DFT results

Al(110) surface carrying 1.1 adsorbed oxygen atoms per nm², with no termination before adsorption, 0.90 nm² slab cell / r²SCAN+rVV10 (remark: from a provisional projection) / ⟨ICOHP⟩ of O–Al bonds, added O bound to 3 Al -4.92 eV / ⟨ICOBI⟩(O–Al), added O, CN_Al = 3 0.49